crystal & symmetry & system & theory & remark & energy of substitution [eV] \\
\hline
LiCa2NTe & P4/mmm & point defect Zn_Li, 1 in 6 & r2SCAN meta-GGA & doubtful & 1.08 \\
infinite-layer CaCuO2 & - & point defect Nb_Ca, 1 in 8 & r2SCAN meta-GGA & doubtful & 0.65 \\